the 180° domain wall on (21-30) in wurtzite MgSe, an IDB* with a kink every 2½ cells, whose step moves those kinks by HSE06 on r2SCAN+rVV10 geometries (remark: not checked against measurements; small changes of the gap are unreliable) → calculated energy band gap (of a single domain, on the supercell's k-mesh) 3.62 eV, calculated energy band gap (with the walls, on the supercell's k-mesh) 3.56 eV, VBM position relative to the single-domain VBM 0.07 eV, conduction band edge relative to a single domain's 0.02 eV